DFT results

We ran r2SCAN+D3(BJ) on AuAl [R-3m] and found that its V/N is 16.4 A^3/atom.